First-principles data

[r²SCAN+rVV10] Cd2SbTe (P-6m2): ωp,a = 5.27 eV, ωp,b = 5.27 eV, c-axis plasma energy ħω_p = 2.91 eV, plasma frequency maximized over polarization directions = 5.27 eV
[DFT-r2SCAN] kagome Fe3Sn2: ρ = 8.19 g/cm^3, energy above the lowest-energy combination of other phases = 70 meV per atom, crystal binding energy relative to isolated atoms = 4.03 eV/atom, N(EF) = 0.53 per eV per atom